| crystal | case | functional | remark | stable charge state q at E_F = E_V (amorphous La₂O₃) [e] | stable defect charge for the Fermi level at the bottom of the conduction band of amorphous La₂O₃ [e] |
|---|---|---|---|---|---|
| vacant O site near the boundary between non-crystalline La₂O₃ and non-crystalline SiO₂ | 5.8 Å from interface 2 in a-La₂O₃, coordinated by 3 La | HISS | one site in one model; shallow levels aren't counted; a lower structure may be missing | 2 | 0.00 |